Computed values

At the HISS level, the Ti_Si-H_i associate in beta-Si3N4 (spin state with total moment 0 μB for defect charge +1 and 1 μB for defect charge 0, metastable form of the defect at charge 0) (remark: this method missed its lab check) shows a charge-state transition level (1+/0) referenced to the VBM of 2.90 eV and a charge-state transition level (1+/0) under the CBM of 3.72 eV. At the RPBE//rev-vdW-DF2 level, adsorbed SiH4 on Mo(110) (cyclopentadienyl precoverage 2.3 nm⁻²) (1.75 nm² surface supercell) (remark: the same calculation in rev-vdW-DF2 missed its lab check on clean surfaces; an adsorbed state may be short-lived; it may split as it lands) shows a ΔE_ads (negative for stable adsorption) of -1.52 eV. According to rev-vdW-DF2, SiH2CH3 adsorbed on Si-terminated CoSi2(111) precovered with 2.7 Me-amd per nm² (1.49 nm² cell, Me-amd: N,N'-dimethylacetamidinate) (remark: an adsorbed state may be short-lived; the layer has a lower arrangement that the search missed) has a shortest Si–Co bond length between adsorbate and surface of 2.32 angstrom, a minimum Si(ads)-Si(surf) bond distance of 2.79 angstrom, a C–H bond distance in the adsorbate of 1.10 angstrom, a C–Si bond distance in the adsorbate of 1.92 angstrom and a Si–H bond distance in the adsorbate of 1.52 angstrom. At the r2SCAN+rVV10 level, the etch step (*O)SiF3 + HCl(g) + NH3(g) → *OH + NH3(g) + SiClF3(g) (HCl breaking the last Si-O back bond, with NH3 as the proton's relay; once the site has reacted with 2 HF) on (101) surface of α-cristobalite SiO2 with a single-silanol density of 4.9 nm⁻² (1.63 nm² supercell) (remark: a proton is already shared or passed in the adsorbed state; the saddle covers only a later part of the step) shows a ZPE(TS) − ZPE(adsorbed reactant) of -0.10 eV. According to rev-vdW-DF2, the transition state for F diffusion into Ru(10-11) (1.5 F/nm², most stable subsurface site at depth ≤ 2.15 Å ↔ most stable site at depth 2.15–4.3 Å) (remark: the saddle leads to a state with a displaced host atom) has a Δr_max (host atoms) of 0.92 angstrom and a lattice distortion energy of the host of 4.03 eV. At the HSE06 hybrid DFT level, an Au_Ga center in luzonite Ga0.75Al0.25As (P-43m) (atomically ordered alloy, each species in equilibrium with its pure elemental phase) (remark: not checked against measurements) shows a midgap formation energy of 2.31 eV, a lowest-formation-energy charge state at midgap of -2 e, a formation energy E_f of the defect with charge -1 for a Fermi level at the top of the valence band of 3.17 eV and a formation energy E_f of the defect with charge -2 for a Fermi level at the top of the valence band of 3.98 eV. According to HISS, an O vacancy with added H and F near the interface of amorphous SiO2 on amorphous InGaZnO4 (in the amorphous InGaZnO4, 2.2 Å away from interface 1) (remark: one site in one model; a lower structure may be missing; not checked against measurements) has a passivation energy relative to free H and F atoms (positive for binding), charge state +2 unchanged of 8.11 eV, a binding energy relative to free H and F atoms, positive for bound, Fermi level at the valence-band edge (E_F = E_VBM) of amorphous InGaZnO4 of 8.11 eV and a binding energy vs. free H + free F atoms (bound if > 0), Fermi energy at the centre of the a-InGaZnO4 gap of 8.11 eV. According to CCSD(T)//ωB97X-D3(BJ), the gas-phase dissociative ionization e⁻ + BF3(thf) → BF2(thf)⁺ + F + 2 e⁻ (thf: tetrahydrofuran) (remark: not checked against measurements) has a thermochemical threshold E_th(0 K) of 12.04 eV. At the r2SCAN+rVV10 on rev-vdW-DF2 geometries level, an ordered monolayer of the thiol C11H22S (R-SH → RS* + H*, R = undec-10-enyl, H* on a surface anion) on uncoated GaN(10-10) substrate (4.06 molecules per square nanometre, with 2 in the computational cell) (remark: not checked against measurements) shows an energy change per molecule on reaction of the gas with the uncoated surface (negative if energy is released) of -3.73 eV. According to HISS, In_Hf near the a-HfO2/a-In3GaZn2O8 interface (6-coordinated site (all O) in amorphous HfO2, 1.2 Å away from interface 2) (remark: one site in one model; shallow levels aren't counted) has a stable charge state at the a-In3GaZn2O8 VBM of 1 e and a stable charge state with the Fermi level at the conduction band minimum of a-In3GaZn2O8 of -1 e. According to r2SCAN ΔSCF on r2SCAN+rVV10 geometries, a surface In atom (bonded to 5 O; 3.8 Å below the adsorbate-free surface's top heavy atom) beside the adsorbed product of the step O-H* + O-AlMeCl* → (O)2AlCl* + CH4 (earlier: AlMe2Cl monomer binds at O-H and loses Me as CH4) on amorphous InGaZnO4 with 6.9 OH per nm² (coverage 0.86 per nm²) (remark: its lab check passed, but had no case like this; one small patch, and a learned potential made the glass; the surface is metastable, as it has a lower form; the product may have lower forms) has an In 3d5/2 chemical shift referenced to the substrate's own In 3d5/2 line of 0.22 eV, an initial-state In 3d5/2 chemical shift referenced to the substrate signal of 0.19 eV and an In 3d5/2 final-state shift vs. the substrate line of 0.03 eV. At the LAK on r2SCAN geometries level, an O atom (bonded to 2 In and 1 Ga; 3.97 Å from the defect) at interstitial H (charge +1; as a hydroxyl; nearest metals Ga at 2.5 Å, In at 2.6 Å, Ga at 2.6 Å, In at 2.7 Å and In at 2.9 Å) in indium gallium oxide (amorphous, 1 In per 2 Ga) (remark: such values missed their lab check; a learned potential made the glass) shows a nuclear quadrupole coupling constant C_Q of ¹⁷O of 3.26 MHz. According to r2SCAN meta-GGA, the 20 O atoms (those within 4 Å of the defect) at an O vacancy with one H 4.0 Å away (charge +1; as H on metal; the missing O was bonded to 3 Ga; the metals nearest to the vacant site are Ga at 1.7 Å, Ga at 2.1 Å, Ga at 2.4 Å, Ga at 3.0 Å and Ga at 3.4 Å) in amorphous Ga-Zn oxide (Ga:Zn = 5:1) (remark: not checked against measurements; a learned potential made the glass; includes a lasting rearrangement of the glass; without the cell's charged background, about 0.2 eV higher per unit of positive charge) has a mean initial-state chemical shift in O 1s binding energy with respect to the same sites in the defect-free host of 0.17 eV. At the RPBE//rev-vdW-DF2 level, the decomposition of SiH3Cl* to SiH2Cl* + H* over Co/Si-terminated CoSi(100) in the presence of coadsorbed PF3 (4.3 nm⁻²) (1.17 nm² surface supercell) (remark: not checked against measurements; it may split as it lands) shows a ΔE of reaction with adsorbates at infinite separation of 0.11 eV. According to r2SCAN meta-GGA, vanadium incorporated on the Nb sublattice in Nb4N3 (I4/mmm) (most favorable crystallographically distinct site, rich conditions limited only by the pure elements or spontaneous vacancies, no other intermetallics or compounds included) (remark: not checked against measurements) has a defect formation energy of dissolved V, Nb-rich chemical potentials, bulk V reference of 0.03 eV and a defect formation energy of dissolved V, N-rich chemical potentials, bulk V reference of -1.60 eV. At the r2SCAN meta-GGA level, an O atom (bonded to 4 In; 3.86 Å from the defect) at an O vacancy holding two H (charge 0; as two H on metals; the missing O was bonded to 1 In and 2 Zn; nearest metals Zn at 2.0 Å, In at 2.0 Å, Zn at 2.3 Å, In at 3.2 Å and Ga at 3.5 Å) in amorphous InGaZnO_x (In/Ga/Zn molar ratio 3/1/2) (remark: such values missed their lab check; a learned potential made the glass) shows a nuclear quadrupole coupling constant C_Q of ¹⁷O of 2.71 MHz and an asymmetry η_Q of the quadrupole coupling tensor of 0.65.